DFT results

Formula	Case	Method	Remark	Result
amorphous InGaZnO4	Zn atom (with a share of the trapped electrons; neighbours O at 2.02, 2.05 and 2.09 Å; nearest metal Ga at 2.38 Å; 1.51 Å from the defect) at an O vacancy (charge 0; the missing O was bonded to 1 In, 1 Ga and 2 Zn; nearest metals Zn at 1.5 Å, Ga at 2.0 Å, Zn at 2.3 Å, In at 2.9 Å and Ga at 3.3 Å)	DFT-r2SCAN	a learned potential made the glass	gain of s electrons in the atom's sphere (relative to the same atom without the defect) 0.11
amorphous SiO2 with 4.1 OH per nm²	reaction O-H* + HfCp2Cl2 → O-Hf(C5H5)Cl2* + CpH (HfCp2Cl2 = dichlorobis(cyclopentadienyl)hafnium), 1.45 nm² cell	r2SCAN+rVV10	includes a surface proton's move; one patch of a glass that a learned potential made; the slab has a lower form	length of the new Hf-O bond in the product 2.26 Å